Calculated properties

GaGeSbSe (P3m1) | HSE | computed monolayer bandgap E_g: 1.29 eV
Mg2Al2Se5 (P-3m1), interstitial H, in the growth that favours it most | r2SCAN+rVV10 with HSE06 band edges | formation energy at the VBM for charge state +1: 0.53 eV | formation energy at the VBM for charge state -1: 2.31 eV
Ca2HfZrO6 (P21/c), F on O's site, site 4e at 0.35 0.04 0.25 | r2SCAN with HSE06 band edges (remark: further charges may be stable) | no-phonon line energy for hole trapping by the defect in charge state 0: 5.39 eV | lattice reorganization energy λ (h⁺ capture, initial q = 0): 1.05 eV | average phonon energy for hole capture in charge state 0: 77 meV | lower bound on the Huang–Rhys factor S for hole capture in charge state 0: 13.7 | classical activation energy for non-radiative capture of a hole by the defect with charge 0: 4.47 eV | PL band maximum ħω_max for radiative capture of a VBM hole in charge state 0: 4.34 eV
beta-silicon nitride (No. 176), C_Si–O_N | r²SCAN (remark: the host may rearrange around O_N(-1)) | E_bind (C_Si^0 + O_N^- ⇌ (C_Si–O_N)^-, positive = bound): 2.58 eV | E_bind (C_Si^- + O_N^- ⇌ (C_Si–O_N)^2-, positive = bound): 2.28 eV
MnNbF6 (P-1), (011) surface, ending in half a plane of F over 2 F and MnNb | r2SCAN+U | computed band gap at the surface: 0.51 eV
rubidium zinc hydride Rb2ZnH4 (No. 62), v_H, Wyckoff 4c, x = 0.46, y = 0.25, z = 0.59, at equilibrium with the competing phases the host would decompose into | r2SCAN with HSE06 band edges | formation energy for E_F in the middle of the band gap: 0.40 eV
AgCuZnSiTe4 (I-4), P on Si's site | r2SCAN+rVV10 with HSE06 band edges | FWHM at 300 K of the luminescence from electron capture by a centre of charge +1: 0.21 eV
HZO (No. 7), Al_Zr–Sr_Hf, ordered alloy structure | HSE (remark: the host may rearrange around Al_Zr–Sr_Hf(-1)) | defect magnetic moment μ in the q = -1 state: 0 μB